Computed values

Crystal, Space group, System, Functional, Remark, Surface energy per unit area [J m⁻²]
hafnium titanate (HfTiO4), No. 12, "(100) facet, film thickness 15.4 Å", DFT-PBE, -, 0.87
Al3Cu2Ni, No. 164, "(10-10) facet, film thickness 7.1 Å", optB86b-vdW, doubtful: it includes the strain energy of another functional's geometry, 1.53
AlBN2, No. 26, "(010) facet, film thickness 5.0 Å", DFT-PBEsol, doubtful: it includes the strain energy of another functional's geometry, 1.76
Al3CuLa, No. 107, "(100) facet, film thickness 8.5 Å", DFT-r2SCAN, doubtful: it includes the strain energy of another functional's geometry, 1.38